HSEsol predicts that KMgP (P4/nmm) has a theoretical band gap of 2.5 eV.

r²SCAN gives TaNbSi (tantalum niobium silicide) (Fmmm) a density of 10.35 g/cm³, an energy above competing phases of 23 meV/atom, a cohesive energy of 6.97 eV/atom and a states at Fermi level of 0.52 per eV per atom.